First-principles data

- Ta3Se (#130): r²SCAN+rVV10 mass density 13.41 g/cm^3, energy above the convex hull of competing phases 10 meV atom⁻¹, atomisation energy per atom 7.33 eV/atom, total DOS at the Fermi energy 0.62 per eV per atom
- PtBr2F2 (#14): r²SCAN+rVV10 mass density 6.63 g/cm^3, energy above the convex hull of competing phases 36 meV atom⁻¹, atomisation energy per atom 3.05 eV/atom
- AlRh2Fe3 (#123): r2SCAN mass density 8.68 g/cm^3, energy above the convex hull of competing phases 1 meV atom⁻¹, atomisation energy per atom 5.24 eV/atom, total DOS at the Fermi energy 0.32 per eV per atom
- Al3Au2Ge (#160): r2SCAN mass density 8.27 g/cm^3, atomisation energy per atom 3.90 eV/atom, total DOS at the Fermi energy 0.213 per eV per atom
- PdCd4 (I4/m): r²SCAN+rVV10 mass density 9.91 g/cm^3, energy above the convex hull of competing phases 30 meV atom⁻¹, atomisation energy per atom 2.16 eV/atom, total DOS at the Fermi energy 0.24 per eV per atom
- AlCoReSi (#216): r2SCAN mass density 10.22 g/cm^3, energy above the convex hull of competing phases 207 meV atom⁻¹, atomisation energy per atom 5.38 eV/atom, total DOS at the Fermi energy 0.33 per eV per atom
- NaScZr2B5 (P-3m1): r2SCAN mass density 4.26 g/cm^3, energy above the convex hull of competing phases 45 meV atom⁻¹, atomisation energy per atom 6.09 eV/atom, total DOS at the Fermi energy 0.26 per eV per atom
- Ba2BiRhO5 (Ima2): r²SCAN+rVV10 mass density 7.64 g/cm^3, energy above the convex hull of competing phases 76 meV atom⁻¹, atomisation energy per atom 4.99 eV/atom